Simulation summary

initially clean amorphous InGaZnO4 in which O is replaced by 2 F, 0.9 per square nanometre, recoil ejection of InF from the surface, kick along the outward normal to the group InF as a whole with ligands that it shared with its neighbours, which has 3 In-O and 1 F-Ga bonds to the surface and whose In lies 1.10 Å below the highest atom, 1.16 nm² cell at 0 K, one trajectory after a recoil of 13.1 eV | r²SCAN molecular dynamics (remark: a learned potential made the glass) | force pulling the InF back (at 13.51 fs): 3.98 eV/Å | force pulling the InF back (at 24.61 fs): 4.62 eV/Å | force pulling the InF back (at 39.52 fs): 4.91 eV/Å | force pulling the InF back (at 55.83 fs): 3.63 eV/Å | force pulling the InF back (at 78.43 fs): 2.64 eV/Å | force pulling the InF back (at 102.43 fs): 2.44 eV/Å